Simulation summary

According to GGA-PBEsol, ordered Ga0.6Al0.4P0.8Sb0.1As0.1 in Pm, No. 6 has a calculated band gap of 0.37 eV. At the GGA-PBEsol level, a (0001) thin film of Pt-Ag compound Pt3Ag2 (~12 Å thick, outermost Pt replaced by Ni) shows a calculated band gap of 0.00 eV. At the HSE level, a (110) film of Na2LiCoH6 (about 7 Å thick, with Cl for the outermost H) (remark: doubtful: the cell's symmetry or starting geometry may have kept it from a lower structure) shows a calculated band gap of 0.00 eV. According to r²SCAN, tantalum tin oxide (Ta2SnO6) in C2/m, No. 12 has a calculated band gap of 2.50 eV. At the SCAN level, ordered Pt3Al0.5Ga0.5 in I-42m, No. 121 shows a calculated band gap of 0.00 eV. At the GGA-PBEsol level, barium platinum oxide (BaPtO3) in P6_3mc, No. 186 shows a calculated band gap of 1.98 eV. According to r2SCAN+D3(BJ), the (100) surface of Cs2TlVSe4 in I-42m (12.7 Å film) has a calculated band gap of 1.65 eV. According to HSE, lithium zirconium fluoride (Li2ZrF6) in P-31m, No. 162 has a calculated band gap of 9.15 eV. According to r²SCAN, the (001) facet of Mg-In-Sn compound Mg4In4Sn in I4/mmm, No. 139 (8.8 Å thick) has a calculated band gap of 0.00 eV. At the r²SCAN level, AlIn2CoIr2Ti3 in Amm2, No. 38 shows a calculated band gap of 0.00 eV. At the HSE level, the (110) facet of Ru-Ir-Ni-Al compound RuIr2NiAl4 in P4mm, No. 99 (4.2 Å thick) shows a calculated band gap of 0.00 eV. According to LDA, the (100) facet of zirconium arsenide (Zr3As2) in Pnma, No. 62 (10.5 Å thick) has a calculated band gap of 0.00 eV.